Computed values

monoclinic Sn2SrRb2Se4 (C2/m, #12), I incorporated on the Se sublattice (I_Se) (7-fold site), sublattice concentration 1/12 by N12 -> total spin magnetic moment of the cell 0.992 μ_B, maximum site-projected spin moment 0.231 μ_B
monoclinic Al4Ga2P3As3 (Pm, #6), Sn incorporated on the As sublattice (Sn_As) (site 3 of 3), sublattice concentration 1/6 by GGA-PBEsol (remark: doubtful: the moment doesn't fit the electron count, so bands are partly filled on this k-mesh) -> total spin magnetic moment of the cell 0.553 μ_B, maximum site-projected spin moment 0.131 μ_B
trigonal Na2SO3 (P-3, #147), neutral Na vacancy defect (Vac_Na) (site 1 of 3), 36-atom host supercell by DFT-LDA -> total spin magnetic moment of the cell 0.998 μ_B, maximum site-projected spin moment 0.056 μ_B
rhombohedral IrCa4O6 (R-3c, #167), Fe incorporated on the Ir sublattice (Fe_Ir), sublattice concentration 1/4 by r²SCAN -> total spin magnetic moment of the cell 5 μ_B, maximum site-projected spin moment 1.790 μ_B
delafossite CuLaO2 (R-3m, #166), Te incorporated on the Cu sublattice (Te_Cu), doped with 12.5% tellurium by r²SCAN -> total spin magnetic moment of the cell 1 μ_B, maximum site-projected spin moment 0.163 μ_B
orthorhombic Pd3MgO6 (Cmmm, #65), Li incorporated on the Mg sublattice (Li_Mg), sublattice concentration 1/4 by vdW-DF-C09 (remark: doubtful) -> total spin magnetic moment of the cell 0.001 μ_B, maximum site-projected spin moment 0.000 μ_B
orthorhombic ordered Hf0.5Ti0.5O2 (Pnc2, #30), neutral Ti vacancy defect (Vac_Ti), 24-atom host supercell by AM05 -> total spin magnetic moment of the cell 4 μ_B, maximum site-projected spin moment 0.684 μ_B
monoclinic ordered CuBS1.5Se0.5 (C2, #5), Pd incorporated on the Cu sublattice (Pd_Cu), sublattice concentration 1/8 by DFT-LDA (remark: doubtful) -> total spin magnetic moment of the cell 0.001 μ_B, maximum site-projected spin moment 0.000 μ_B
CdCrF6 (R-3), Ag substituting for Cd, 1 in 4 by GGA-PBEsol -> total spin magnetic moment of the cell 7 μ_B, maximum site-projected spin moment 1.663 μ_B
monoclinic ordered Sr2PCl0.5Br0.5 (P2/m, #10), neutral Li in an interstitial position (Li_i), 32-atom host supercell by GGA-PBEsol (remark: doubtful) -> total spin magnetic moment of the cell 0.343 μ_B, maximum site-projected spin moment 0.012 μ_B
Al2B5N7 (R3m), zinc on the boron site (site 2 of 5), x_Zn = 20% by TASK (remark: doubtful: the moment doesn't fit the electron count, so bands are partly filled on this k-mesh) -> total spin magnetic moment of the cell 0.714 μ_B, maximum site-projected spin moment 0.542 μ_B
tetragonal CuNiPd (I4mm, #107), neutral Cu vacancy defect (Vac_Cu), 27-atom host supercell by HSE (remark: doubtful) -> total spin magnetic moment of the cell 8.993 μ_B
cubic HfMnF6 (Fm-3m, #225), neutral Hf self-interstitial (Hf_i), 32-atom host supercell by PBEsol+SOC (remark: doubtful: the moment doesn't fit the electron count, so bands are partly filled on this k-mesh) -> total spin magnetic moment of the cell 21.84 μ_B, maximum site-projected spin moment 4.568 μ_B, highest atom-resolved orbital moment m_L in absolute value 1.084 μ_B
tetragonal NbLaO4, Re incorporated on the Nb sublattice (Re_Nb), sublattice concentration 1/8 by r²SCAN -> total spin magnetic moment of the cell 2 μ_B
triclinic RuLaBa2O6 (P-1, #2), Lu incorporated on the Ba sublattice (Lu_Ba), sublattice concentration 1/6 by r2SCAN+rVV10 (remark: not the ground state) -> total spin magnetic moment of the cell 8 μ_B
tetragonal MgLi2GeTe4 (I-4, #82), Br incorporated on the Te sublattice (Br_Te), sublattice concentration 1/16 by r2SCAN+D3(BJ)-ATM -> total spin magnetic moment of the cell 1 μ_B, maximum site-projected spin moment 0.255 μ_B
tetragonal CrOF3 (P4_1, #76), vanadium incorporated on the Cr sublattice, sublattice concentration 1/8 by GGA-PBEsol -> total spin magnetic moment of the cell 7 μ_B, maximum site-projected spin moment 0.814 μ_B
orthorhombic NiEu2BaO5 (Immm, #71), Rb incorporated on the Ba sublattice (Rb_Ba), sublattice concentration 1/4 by HSE -> total spin magnetic moment of the cell 55 μ_B, maximum site-projected spin moment 5.973 μ_B
orthorhombic CdBaS2 (Pnma, #62), neutral Cd vacancy defect (Vac_Cd), 32-atom host supercell by GGA-PBEsol (remark: doubtful) -> total spin magnetic moment of the cell 0.426 μ_B, maximum site-projected spin moment 0.064 μ_B
InGa3P3Sb (P3m1), Zn substituting for Ga (next to 1 P and 3 Sb), 1 in 12 by HSE12s (remark: doubtful) -> total spin magnetic moment of the cell 0.000 μ_B, maximum site-projected spin moment 0.000 μ_B
tetragonal Al6GaYN8 (P-42m, #111), neutral N vacancy defect (Vac_N) (next to 3 Al and 1 Ga), 32-atom host supercell by DFT-LDA (remark: doubtful: the moment doesn't fit the electron count, so bands are partly filled on this k-mesh) -> total spin magnetic moment of the cell 0.556 μ_B, maximum site-projected spin moment 0.153 μ_B
triclinic V2OF4 (P-1, #2), neutral O vacancy defect (Va_O), 28-atom host supercell by GGA-PBEsol (remark: doubtful: it relaxed to a cell whose proportions differ from the given one's by over 8%) -> total spin magnetic moment of the cell 18 μ_B, maximum site-projected spin moment 2.158 μ_B
GdTaO4 (P2/c), Ti substituting for Gd, 1 in 4 by r²SCAN -> total spin magnetic moment of the cell 22 μ_B, maximum site-projected spin moment 6.751 μ_B
Mg2GeSiN4 (Pmn21), Bi substituting for Si, 1 in 4 by DFT-LDA -> total spin magnetic moment of the cell 0.969 μ_B, maximum site-projected spin moment 0.276 μ_B
orthorhombic GaCuPdO4 (Imma, #74), neutral Ga vacancy defect (Vac_Ga), 28-atom host supercell by DFT-LDA (remark: doubtful: the moment doesn't fit the electron count, so bands are partly filled on this k-mesh) -> total spin magnetic moment of the cell 1.952 μ_B, maximum site-projected spin moment 0.386 μ_B
Li2BaSiSSe3 (Cm), Sb substituting for Se (site 1 of 2), 1 in 12 by WC -> total spin magnetic moment of the cell 1 μ_B, maximum site-projected spin moment 0.547 μ_B
monoclinic CoB2O4 (C2/c, #15), Ga incorporated on the Co sublattice (Ga_Co), doped with 25% gallium by r²SCAN (remark: not the ground state) -> total spin magnetic moment of the cell 8 μ_B, maximum site-projected spin moment 2.424 μ_B
Ba3Ti2PbO9 (Amm2), neutral Ti vacancy, 30-atom cell by r²SCAN -> total spin magnetic moment of the cell 4 μ_B, maximum site-projected spin moment 1.054 μ_B
monoclinic HfS3 (P2_1/m, #11), vanadium incorporated on the Hf sublattice, sublattice concentration 1/8 by rVV10 -> total spin magnetic moment of the cell 1 μ_B, maximum site-projected spin moment 1.022 μ_B
Sn3MgO4, neutral Mg vacancy defect (Vac_Mg) in a sheet, 32-atom host supercell by DFT-LDA -> total spin magnetic moment of the cell 2 μ_B, maximum site-projected spin moment 0.326 μ_B
orthorhombic NbNaO3 (Pmc2_1, #26), neutral O vacancy defect (Vac_O) (site 2 of 4), 40-atom host supercell by MS-PBEl (remark: doubtful) -> total spin magnetic moment of the cell 0.222 μ_B, maximum site-projected spin moment 0.027 μ_B
tetragonal Al4Ru5Mn (P4/mmm, #123), neutral Mn-on-Al antisite (Mn_Al) (site 2 of 2), 40-atom host supercell by r²SCAN (remark: doubtful) -> total spin magnetic moment of the cell 10.78 μ_B